Calculated properties

CaInPt (P-62m) was studied in r²SCAN, where its average Bader volume per Ca atom equals 13.5 Å3, its average Bader volume per Pt atom equals 30.6 Å3 and its average Bader volume per In atom equals 22.7 Å3.
Within r²SCAN, Al2FeHf2V (Amm2) is found to have a saturation magnetization of 0.19 T and a spin polarisation at the Fermi level of -5 %.